[DFT (PBEsol)] Al3PAsSb (Cm), (010) surface plane, 8.2 Å slab: valence band maximum below the vacuum level = 5.3 eV
[PBE+D3] hcp zinc, (10-10) surface plane, 13.7 Å slab: surface energy per unit area = 1.1 J m⁻²; vs experimental value: Zn (P63/mmc): mean surface energy = 0.83 J/m² (at melting point)
[rev-vdW-DF2] 1T-ferrous chloride (P-3m1), isolated sheet, 1-layer: cleaving energy = 0.2 J m⁻²
[vdW-DF2] double perovskite IrCaBa2O6, strontium on the barium site, sublattice concentration 1/6 (remark: doubtful: it includes the strain energy of another functional's geometry): ΔE_sub = 0.3 eV
[BLYP] Ag4SO (P-43m): volume per atom = 24 A^3/atom
[DFT (r2SCAN)] ZnMg3Te4 (P-43m), chlorine on the tellurium site, sublattice concentration 1/16 (remark: doubtful): ΔE_sub = 0.5 eV
[DFT (PBE)] As2Sb2SeTe5 (Cm), sulfur on the tellurium site (site 3 of 5), sublattice concentration 1/15: unit-cell parameter a = 7.191 angstrom, unit-cell parameter b = 4.150 angstrom, lattice parameter c = 20.72 angstrom, average bond length at the dopant site (6 nearest neighbors) = 3.096 angstrom, atomic volume change ΔΩ/Ω0 = 0.136 %
[DFT (PBEsol)] Ir2BaP2 (I4/mmm): electronic DOS in a window of about ±0.4 eV centered on the Fermi energy = 0.460 states/eV per atom
[DFT (LDA)] Si2CGe (Cm), (010) surface, 5.2 Å film: E_vac − EF = 5.1 eV
[DFT (r2SCAN)] Li2GeO3 (lithium metagermanate) (Cmc2_1), (100) surface plane, 9.7 Å slab: valence band maximum below the vacuum level = 6.5 eV
[PBE0@PBE] PbFCl-type yttrium oxychloride, (100) surface plane, 9.8 Å slab: theoretical E_gap = 6.5 eV
[DFT (PBE)] SnSi3 (R3m), (11-20) surface plane, H-terminated 6.1 Å slab: E_vac − E_CBM = 3.4 eV
[DFT (PBE)] AlGaInAs3 (Imm2): direction-averaged hole mass mh (harmonic mean) = 0.063 mₑ
[hybrid DFT (HSE06)] CuScS2 (P3m1), (11-20) surface plane, 5.6 Å slab: valence band maximum below the vacuum level = 5.6 eV
[LAK] Cd2MgSeTe2 (Cm), (010) surface plane, 9.0 Å slab: valence band maximum below the vacuum level = 5.9 eV
[DFT (PBE)] WNbB2 (Amm2), (010) surface plane, 9.6 Å slab (remark: doubtful: it includes the strain energy of another functional's geometry): surface energy per unit area = 3.9 J m⁻²
[DFT (PBEsol)] rocksalt aluminum nitride, carbon on the nitrogen site, doped with 3.7% carbon (remark: doubtful: the moment doesn't fit the electron count, so bands are partly filled on this k-mesh): net spin magnetization integrated over the cell = 0.778 Bohr magnetons, maximum local spin moment = 0.194 Bohr magnetons
[DFT (PBEsol)] Sn2CdZnAs2P2 (P1): ΔHf = -0.1 eV atom⁻¹
[DFT (r2SCAN)] Nb5TaN6 (Cm), molybdenum on the niobium site (site 1 of 5), sublattice concentration 1/15: electronic DOS in a window of about ±0.4 eV centered on the Fermi energy = 0.152 states/eV per atom
[DFT (LDA)] InSc2YN4 (I-4m2): CBM effective mass = 0.27 mₑ
[MACE-MPA-0 (machine-learned potential)] Ge3Si3SeN7 (R3), close pair: pair interaction energy E_int (negative values indicate attraction) = -1.778 eV
[DFT (PBE)] Al2NP (P3m1), (11-20) surface, 6.9 Å film: E_vac − E_CBM = 3.9 eV
[HSE06@PBE] Cs2SiF6 (Fm-3m): theoretical E_gap = 9.4 eV
[DFT (LDA)] bulk Janus 3R-MoSSe, isolated sheet, 1-layer: cleaving energy = 0.3 J m⁻²
[DFT (LDA)] Al2PtIr (P4/mmm), (110) surface plane, 8.2 Å slab: electronic DOS in a window of about ±0.2 eV centered on the Fermi energy = 0.511 states/eV per atom
[HSE06@PBE] ZnMgO2 (P3m1), (11-20) surface plane, 8.2 Å slab: E_vac − E_CBM = 3.4 eV
[DFT (PBEsol)] Pb3ZrTi2O9 (Pm), Sb substituting for Pb (4-fold site), 1 in 6 (remark: doubtful): net spin magnetization integrated over the cell = 0.999 Bohr magnetons
[DFT (PBE)] NbTaSc2O8 (C2): theoretical E_gap = 3.3 eV
[DFT (PBEsol)] ZrTi5N6 (C2/m), (100) surface, 19.2 Å film: electronic DOS in a window of about ±0.2 eV centered on the Fermi energy = 0.434 states/eV per atom
[DFT (PBE)] Ga4In7AlAs12 (P1): E_mix (ref. In2GaAs3 and Al2GaAs3, both Cm) = 5.148 meV atom⁻¹
[DFT (PBE)] HfZrO4 (HZO) (Pmmn) (remark: doubtful: it includes the strain energy of another functional's geometry): ΔHf = -3.5 eV atom⁻¹
[HSEsol] Ag8S3O (F-43m): theoretical E_gap = 2.1 eV